1. cadmium telluride (space group F-43m, no. 216), coherent (111) twin boundary, twinned by rotation, not reflection, both in-plane axes shortened by 2%: HSE06 on r2SCAN geometries (remark: not checked against measurements) fault energy per unit area 3.6 mJ/m²
2. single HCl molecule on freestanding monolayer h-BN with a pore formed by removing one N atom and its three neighbors and replacing the 6 edge atoms with O: transition-state theory on RPBE-D3(0) on r2SCAN+rVV10 geometries (remark: not checked against measurements; rough, by a factor of ten or more; no tunnelling) decadic logarithm of the sheet penetration rate (s⁻¹ per opening, from free gas at 1 bar, 25 °C) -27.5, decadic logarithm of the sheet penetration rate (s⁻¹ per opening, from free gas at 1 bar, 400 °C) -9.4
3. CH3CH(CH)NC(CH3)NCH(CH2)CH3 + O → CH3CH(CH)NC(CH3)NCH(CH)CH3 + OH reaction with all species adsorbed on Co(0001): harmonic transition-state theory on RPBE//rev-vdW-DF2 (remark: the barrier may be far too high, as the path may not begin at the reactant's lowest pose) log10 of the site-normalized forward rate constant in s⁻¹ at unit coverages, 200 °C 0.6, log10 of the site-normalized forward rate constant in s⁻¹ at unit coverages, 300 °C 2.9, log10 of the site-normalized forward rate constant in s⁻¹ at unit coverages, 400 °C 4.4, common logarithm of the rate constant of the back reaction in s⁻¹ per site, at 300 °C and unit coverages 2.9
4. the second transition state in the aqueous cleavage of the Si-O bond of Si(OH)2-O in the ring Si(OH)2O(Si(OH)2O)3 (a cluster model of SiO2) by water, 3 further explicit waters, in pure water, associative path; at this point: H transfer: B3LYP-D4/C-PCM silicon–oxygen separation along the bond to the leaving group 1.734 angstrom, modulus of the imaginary frequency ωi 309 1/cm
5. amorphous indium-zinc oxide (1:2 In:Zn), O atom (neighbours Zn at 1.91 Å (which has 4 O), Zn at 1.94 Å (4 O), Zn at 1.97 Å (4 O), Zn at 2.01 Å (4 O)), quenched sample no. 2, free of defects: LAK ΔSCF on r2SCAN geometries (remark: not checked against measurements; a learned potential made the glass) O 1s chemical shift in binding energy, referenced to the average of all O sites in the defect-free film 0.23 eV
6. pristine iridium (111) substrate, surface Ir atom (bonded to H and 9 Ir; 0.1 Å above the adsorbate-free surface's top heavy atom) beside the adsorbed product of the step GeH4 → GeH3* + H*, θ = 0.98 nm⁻²: RPBE ΔSCF on r2SCAN+rVV10 geometries (remark: its lab check passed, but had no case like this; the product may have lower forms) binding energy Eb of the iridium 4f7/2 level with respect to the Fermi energy after calibration to one experimental line 60.55 eV, iridium 4f7/2 core-electron binding energy shift (ΔCEBE) from the same level in the substrate -0.26 eV
7. Ge(100) slab with F surface coverage of 7.8 atoms per square nanometre, built from the bare p(2×2) surface with buckled dimers, reaction HF(g) → F(surface) + 1/2 H2(g), lateral cell area of 1.28 nm²: rev-vdW-DF2//r2SCAN+rVV10 (remark: r2SCAN+rVV10 missed its lab check on metals; a rebuilt layer, which a real surface needn't reach) mean reaction energy between zero coverage and this coverage -0.71 eV
8. Yb-doped wurtzite GaN with Yb on 8.33% of cation sites, fully relaxed Ga44Yb4N48 supercell, one special quasi-random structure: DFT (PBEsol) (remark: the same calculation in r2SCAN+rVV10 missed its lab check) high-frequency dielectric constant perpendicular to the c axis 6.01, optical dielectric constant along the c-axis 6.20